Simulation summary

We ran Boltzmann equation in the hybrid HSE06+D3 on HfAs2S2 in R-3m, #166 (temperature: 300) (remark: without scattering by electrons) and found that its average lattice thermal conductivity at 300 K from the Boltzmann transport equation (HSE06) is 18.17 W m⁻¹ K⁻¹, its HSE06 Boltzmann-transport lattice thermal conductivity κl along the poorest-conducting direction at 300 K is 1.27 W m⁻¹ K⁻¹ and its HSE06 Boltzmann-transport lattice thermal conductivity anisotropy (highest/lowest direction) at 300 K is 21.05.